compound	system	theory	remark	C_Q(¹¹⁵In) [MHz]
amorphous In-Ga-Zn oxide (In:Ga:Zn = 2:1:2)	In atom (bonded to 6 O; 3.73 Å from the defect) at an O vacancy holding two H (charge 0; as two H on metals; the missing O was bonded to 2 In and 2 Zn; nearest metals In at 2.2 Å, In at 2.2 Å, Zn at 2.6 Å, Zn at 3.1 Å and In at 3.7 Å)	LAK on r²SCAN geometries	such values missed their lab check, which had only other elements; a learned potential made the glass	-345